monoclinic Zn2SnSiP4 [C2]; DFT (r2SCAN); mean electron mass 0.40 electron masses
orthorhombic K2AuAgO4 [Amm2]; HSEsol; mean electron mass 1.02 electron masses